Computed values

Task: estimate the r2SCAN result for interstitial O at the asymmetric 61.9° grain boundary (1 -5 5)/(-7 -1 1) (Σ17) in bcc Mo (site ranked 3 of 60 from the most stable by a learned potential, 0.71 solute atoms per nm²) (remark: the solute changed the boundary's structure).
Answer: shortest O–Mo interatomic distance 2.05 Å, Bader charge on the oxygen solute -1.23 e and Voronoi polyhedron volume of the O impurity 12.1 Å³